Computed values

formula, symmetry, case, functional, lowest optical phonon at the zone centre (negative if imaginary) [cm⁻¹]
Ti4Ni4In2BiSb, I-4, -0.5% biaxial strain in the (001) plane, CHGNet 0.3.0 (machine-learned potential), 50.20
In6Si5, R-3c, -, PET-MAD-S 1.6 (machine-learned potential), 47.85